DFT results

* short-circuited WN/wz-AlN/WN heterostructure (N-terminated electrodes, all layers (0001)-oriented), 8-cation-layer film, WN (NiAs structure) strained to the film lattice, abrupt monodomain model, polarization pointing from the first layer to the last: r²SCAN+rVV10 (remark: not checked against measurements; an electrode reconstructed) local cation–anion polar displacement normal to the interface at cation plane 7 0.59 Å, local cation–anion polar displacement normal to the interface at cation plane 8 0.62 Å
* wurtzite Al$_{0.67}$Sc$_{0.33}$N(0001) thin-film capacitor with its top and bottom Pt(111) electrodes shorted together, 8 cation planes thick, ordered alloy with zigzag chains of the rarer cation, fcc Pt strained to fit the film, abrupt single-domain model, with Si in place of all the outermost cations at its top interface, polarized away from the top interface, planes counted from the interface that the polarization points away from: r²SCAN+rVV10 (remark: not checked against measurements) local cation–anion polar displacement normal to the interface at cation plane 7 0.51 Å, local cation–anion polar displacement normal to the interface at cation plane 8 0.56 Å